Simulation summary

## C on O's site near the interface of amorphous SiO2 on amorphous InGaZnO4, 6.4 Å into the amorphous InGaZnO4 from interface 2
HISS results
remark: one site in one model; one charge is only metastable; includes a wider rearrangement of the stack; an unsure charge correction; its depth differs with its charge; the same calculation in HSE06 missed its lab check
E(+6/+5) − EV, with EV of amorphous InGaZnO4: 4.74 eV